DFT results

We ran DFT-LDA on a sheet of SnSSe (remark: doubtful) and found that its ionization potential is 6.48 eV.
We ran PBE+D3(BJ) on ordered Sn₀.₅Ge₀.₂₅Si₀.₂₅ [P-4m2] (-0.5% biaxial strain in the (001) plane) and found that its strain energy per atom is 0.373 meV/atom and its mean in-plane stress σ_∥ (positive = tensile) is -0.438 GPa.
We ran PBE+D3(BJ) on LiCH₃S₃ [Pna2₁] and found that its hole effective mass m_h* harmonically averaged over directions is 2.568 m₀.
We ran HSE06 hybrid DFT on BAl3N4 [P-43m] and found that its computed band gap is 4.63 eV.
When Zn₃Au [Pm-3m] is calculated with DFT (PBEsol) (remark: doubtful), the density of states within about 0.2 eV of the Fermi energy is 0.230 states/eV per atom.
When Ga3AsSb2 [I-4m2] (-1.2% uniaxial strain along [001]) is calculated with DFT (PBEsol), the strain energy per atom is 0.734 meV/atom and the uniaxial normal stress (compression negative) is -0.682 GPa.
When Zr₂LaKO₆ [I-42m] (at 1.5 GPa) is calculated with HSE06 hybrid DFT, the computed band gap is 5.48 eV.
We ran PET-OMat-S (machine-learned potential) on Au₃Pd₂Pt₂Rh [P2/m] and found that its frequency of the lowest Γ-point optical mode (negative values denote imaginary frequencies) is 48.09 cm^-1.
When LiPtO6Cl [P312] is calculated with PET-OMAD-S (machine-learned potential), the single-crystal elastic constant C44 is 5.10 GPa and the Poisson's ratio (Hill) is 0.344.
We ran PBE+D3(BJ) on CuO [P6₃/mmc] (remark: doubtful) and found that its c-axis length is 17.00 Å.
When GaAlInScO₆ [R3] (-0.75% biaxial strain in the (0001) plane) is calculated with vdW-DF, the effective mass of electrons is 0.36 m₀.
We ran PET-OMat-S (machine-learned potential) on ScGdTe₂ [R-3m] (-0.8% uniaxial strain along [1-100]) and found that its atomic volume is 28.0 Å³/atom.
When MnRb₇P₄ [Pmn2₁] is calculated with DFT (PBE), the net magnetization is 0.17 Bohr magnetons per atom.
We ran r2SCAN meta-GGA on CdZnSSe [Pmm2] and found that its atomic volume is 23.9 Å³/atom.
When Al₂GaCaAs [P3m1] (-3% uniaxial strain along [0001], other dimensions held) is calculated with DFT (PBE), the density of states within about 0.2 eV of the Fermi energy is 0.234 states/eV per atom, the strain energy per atom is 5.652 meV/atom and the uniaxial normal stress (compression negative) is -2.611 GPa.
When Ca2SrP2O8 [R-3m] (+2.4% uniaxial strain along [0001]) is calculated with DFT (PBEsol), the atomic volume is 11.8 Å³/atom.